Simulation summary

| compound | space group | method | electrons per atom (filled shells, Ga 4p) | band centre from the Fermi level (filled shells, Ga 4p) [eV] | electrons per atom (filled shells, C 2p) | band centre from the Fermi level (filled shells, C 2p) [eV] |
|---|---|---|---|---|---|---|
| Sc4Mo2Ga3C3 | No. 15 | r2SCAN | 2.3 | -2.51 | 3.3 | -3.44 |